Computed values

crystal & method & remark & migration barrier of the pair of substitutional Cd and a vacancy on Cu sites [eV] \\
\hline
Cd diffusion in bulk fcc Cu & r2SCAN & this method missed its lab check & 0.81 \\